Simulation summary

DD-r²SCANH with spin-orbit coupling run on CsYW2O8 in C2/c finished: lowest direct band-to-band transition energy minus band gap in DD-r2SCANH = 0.00 eV
DD-r²SCANH with spin-orbit coupling run on Ba2InTe5Y in Cmc2_1 finished: lowest direct band-to-band transition energy minus band gap in DD-r2SCANH = 0.00 eV
DD-r²SCANH with spin-orbit coupling run on CsLuS3Zn in Cmcm finished: lowest direct band-to-band transition energy minus band gap in DD-r2SCANH = 0.07 eV
DD-r²SCANH with spin-orbit coupling run on Ca2CuP3Zn2 in P6_3/mmc finished: lowest direct band-to-band transition energy minus band gap in DD-r2SCANH = 0.35 eV
DD-r²SCANH with spin-orbit coupling run on AgZn3InS5 in P1 finished: lowest direct band-to-band transition energy minus band gap in DD-r2SCANH = 0.00 eV
DD-r²SCANH with spin-orbit coupling run on Cu2S4TaTl in Ama2 finished: lowest direct band-to-band transition energy minus band gap in DD-r2SCANH = 0.01 eV
DD-r²SCANH with spin-orbit coupling run on Cu2S2SiTe2Zn in C2 finished: lowest direct band-to-band transition energy minus band gap in DD-r2SCANH = 0.01 eV
DD-r²SCANH with spin-orbit coupling run on gamma-GeSe4Sr2 finished: lowest direct band-to-band transition energy minus band gap in DD-r2SCANH = 0.08 eV
DD-r²SCANH with spin-orbit coupling run on Cd3SbO4(BO3) in Pna21 finished: lowest direct band-to-band transition energy minus band gap in DD-r2SCANH = 0.32 eV
DD-r²SCANH with spin-orbit coupling run on SrIn2P2 in P63/mmc finished: lowest direct band-to-band transition energy minus band gap in DD-r2SCANH = 0.00 eV
DD-r²SCANH with spin-orbit coupling run on Ga2Sn2O7 in P21/c finished: lowest direct band-to-band transition energy minus band gap in DD-r2SCANH = 0.12 eV
DD-r²SCANH with spin-orbit coupling run on O7Ta2Th in C2/m finished: lowest direct band-to-band transition energy minus band gap in DD-r2SCANH = 0.00 eV